AlRh [Pm-3m], freestanding nanowire (growth direction [110], diameter 1.2 nm), periodic Al18Rh18 cell of 36 atoms, current parallel to the wire, at 300 K by r2SCAN (remark: not checked against measurements; magnetic here, unlike the bulk, perhaps spuriously; another spin state competes) → majority-spin ballistic conductance fraction G_maj/(G_maj + G_min) 51 %